Simulation summary

- amorphous gallium-zinc oxide (1:1 Ga:Zn), O vacancy holding one H (charge 0; as H on metal; the missing O was bonded to 2 Ga and 1 Zn; nearest metals Ga at 1.7 Å, Ga at 1.9 Å, Zn at 2.3 Å, Zn at 3.0 Å and Zn at 3.3 Å): LAK on r2SCAN geometries (remark: not checked against measurements; a learned potential made the glass; it may ionize in a larger cell; this form is never the stable one in HSE06) standard deviation of the whole ESR pattern from In, Ga and H hyperfine splittings 44.2 mT, standard deviation of the whole ESR pattern from In, Ga and H hyperfine splittings (without the nucleus that adds most) 26.6 mT, participation ratio of the spin (as a share of a cell of about 160 atoms) 0.056
- amorphous In-Ga-Zn oxide (In:Ga:Zn = 1:4:1), O vacancy holding one H (charge 0; as H on metal; the missing O was bonded to 1 In, 1 Ga and 1 Zn; nearest metals Zn at 2.3 Å, Ga at 2.4 Å, In at 2.6 Å, Ga at 2.9 Å and Zn at 3.1 Å): r2SCAN meta-GGA (remark: not checked against measurements; a learned potential made the glass; this form is never the stable one in HSE06) standard deviation of the whole ESR pattern from In, Ga and H hyperfine splittings 93.0 mT, standard deviation of the whole ESR pattern from In, Ga and H hyperfine splittings (without the nucleus that adds most) 7.7 mT, participation ratio of the spin (as a share of a cell of about 170 atoms) 0.037
- amorphous indium-gallium oxide (1:2 In:Ga), O vacancy (charge +1; the missing O was bonded to 3 Ga; nearest metals Ga at 1.6 Å, Ga at 1.8 Å, Ga at 2.1 Å, In at 3.1 Å and Ga at 3.6 Å): LAK on r2SCAN geometries (remark: not checked against measurements; a learned potential made the glass; it may ionize in a larger cell; this form is never the stable one in HSE06) standard deviation of the whole ESR pattern from In, Ga and H hyperfine splittings 48.5 mT, standard deviation of the whole ESR pattern from In, Ga and H hyperfine splittings (without the nucleus that adds most) 36.8 mT, participation ratio of the spin (as a share of a cell of about 180 atoms) 0.060
- amorphous oxide with a metal composition of In:Ga:Zn = 1:3:6, O vacancy holding one H (charge 0; as H on metal; the missing O was bonded to 2 Ga and 1 Zn; nearest metals Ga at 1.7 Å, Zn at 2.0 Å, Ga at 2.3 Å, Zn at 3.2 Å and Ga at 3.3 Å): LAK on r2SCAN geometries (remark: not checked against measurements; a learned potential made the glass; this form is never the stable one in HSE06) standard deviation of the whole ESR pattern from In, Ga and H hyperfine splittings 26.7 mT, standard deviation of the whole ESR pattern from In, Ga and H hyperfine splittings (without the nucleus that adds most) 9.1 mT, participation ratio of the spin (as a share of a cell of about 150 atoms) 0.051
- amorphous oxide with a metal composition of In:Ga:Zn = 2:1:1, O vacancy holding one H (charge 0; with one electron trapped on metals): LAK on r2SCAN geometries (remark: not checked against measurements; a learned potential made the glass; such forms are almost never the stable ones; some sites may ionize in a larger cell; some sites ionize in HSE06; some sites have a separate and much higher structure than the next lower charge's) standard deviation of the whole ESR pattern from In, Ga and H hyperfine splittings (mean over 12 sites) 272.0 mT, standard deviation of the whole ESR pattern from In, Ga and H hyperfine splittings (lowest of 12 sites) 42.6 mT, standard deviation of the whole ESR pattern from In, Ga and H hyperfine splittings (highest of 12 sites) 787.5 mT, scatter (1σ) of the standard deviation of the whole ESR pattern from In, Ga and H hyperfine splittings (over 12 sites) 221.4 mT